Calculated properties

Task: estimate the r2SCAN+rVV10 result for SSeW (P31m, No. 157).
Answer: shear modulus 26 GPa and Young's modulus 66 GPa

Task: estimate the r2SCAN+U result for Cu3VO4 (Cm).
Answer: shear modulus 29 GPa and Young's modulus 80 GPa

Task: estimate the r2SCAN meta-GGA result for the Pd-Al compound Pd₅Al₃ (Pbam, No. 55).
Answer: shear modulus 53 GPa and Young's modulus 145 GPa

Task: estimate the r2SCAN meta-GGA result for AgLiSb₂Se₄ (P2₁/m, No. 11).
Answer: shear modulus 11 GPa and Young's modulus 30 GPa

Q: What does r2SCAN+rVV10 give for the lithium cadmium silicide Li₂CdSi (F-43m, No. 216)?
A: The shear modulus is 42 GPa and the Young's modulus is 99 GPa.

Q: What does r2SCAN+rVV10 give for Cd₂GeSeTe₂ (R3m, No. 160)?
A: The shear modulus is 17 GPa and the Young's modulus is 44 GPa.

Q: What does r2SCAN meta-GGA give for In₂NSb (Pna2₁, No. 33)?
A: The shear modulus is 34 GPa and the Young's modulus is 88 GPa.

Q: What does r2SCAN meta-GGA give for BNi₄Si (Pm, No. 6)?
A: The shear modulus is 83 GPa and the Young's modulus is 222 GPa.

Task: estimate the r2SCAN meta-GGA result for BeSi2C2 (P3m1).
Answer: shear modulus 111 GPa and Young's modulus 275 GPa

Q: What does r2SCAN meta-GGA give for BeB2O4 (I-4)?
A: The shear modulus is 172 GPa and the Young's modulus is 412 GPa.

Task: estimate the r2SCAN meta-GGA result for double perovskite La₂MgO₆Ti.
Answer: shear modulus 91 GPa and Young's modulus 229 GPa

Q: What does r2SCAN meta-GGA give for the Na-Pd-Hg-Pb compound NaPd₃HgPb₄ (P6/mmm, No. 191)?
A: The shear modulus is 6 GPa and the Young's modulus is 16 GPa.

Task: estimate the r2SCAN meta-GGA result for the vanadium cobalt germanide VCoGe (Pnma, No. 62).
Answer: shear modulus 97 GPa and Young's modulus 244 GPa

Q: What does r2SCAN meta-GGA give for ordered Cd₀.₅Zn₀.₅Sb (Pca2₁, No. 29)?
A: The shear modulus is 27 GPa and the Young's modulus is 69 GPa.

Task: estimate the r2SCAN meta-GGA result for the barium niobium oxide Ba₂NbO₄ (I4/mmm, No. 139).
Answer: shear modulus 55 GPa and Young's modulus 143 GPa

Task: estimate the r2SCAN+D4 result for AsMo₇NbSe (P4mm, No. 99).
Answer: shear modulus 63 GPa and Young's modulus 159 GPa